Computed values

## Zr3IrPd2 (Cmmm)
r2SCAN results
formation energy per atom: -0.72 eV per atom

## K2C6O4Br2·2H2O (P21/c)
r2SCAN+rVV10 results
calculated band gap: 1.53 eV

## Sc2AuN (Cmcm)
r2SCAN results
(ρλ)_max (worst transport axis): 37.0 ×10⁻¹⁶ Ω m²
current spin polarization: -18 %

## PbYSbI2 (P3m1)
r2SCAN+rVV10 results
hole effective mass mh* in the (001) plane: 0.57 m₀
hole mass parallel to the c-axis: 0.41 m₀

## Sr2MnRh4Sn3 (P-4m2)
r2SCAN results
average Bader volume per Sr atom: 18.6 Å^3
average Bader volume per Mn atom: 15.1 Å^3
average Bader volume per Rh atom: 24.0 Å^3
average Bader volume per Sn atom: 22.3 Å^3

## Sr2Ni5Cu5 (Pmmm)
r2SCAN results
strontium 4d density of states at the Fermi energy per eV per strontium atom: 0.22
nickel 3d density of states at the Fermi energy per eV per nickel atom: 0.93
copper 3d density of states at the Fermi energy per eV per copper atom: 0.13

## RbMgPdF6 (Imma)
r2SCAN results
formation energy per atom: -2.64 eV per atom

## La2ZnIn3 (Cm)
r2SCAN results
shortest Zn–In distance: 2.77 angstrom
closest In–In contact distance: 2.91 angstrom
shortest La–In distance: 3.33 angstrom

## ordered Ge0.1875Si0.8125 (P1)
r2SCAN results
me*: 0.29 m₀

## Zr3Rh5 (Cmmm)
r2SCAN results
volume-normalized absorption cross section of a small nanosphere in water (400–700 nm): 10 μm²/μm³
volume-normalized absorption cross section of a small nanosphere in water (700–1350 nm): 4.3 μm²/μm³

## La4YP5 (I4/m)
r2SCAN+rVV10 results
mean Bader effective charge QB of La: 1.71 e
mean Bader effective charge QB of Y: 1.88 e
mean Bader effective charge QB of P: -1.74 e

## Zr6MnAg (I4/mmm)
r2SCAN results
electric field gradient Vzz at Mn: 1.52 ×10²¹ V/m²
EFG asymmetry parameter η at the Mn site: 0.03
magnitude of e²qQ/h at the Mn site: 12.2 MHz
highest Mn NQR frequency: 3.65 MHz
electric field gradient Vzz at Ag: -3.91 ×10²¹ V/m²
EFG asymmetry parameter η at the Ag site: 0.01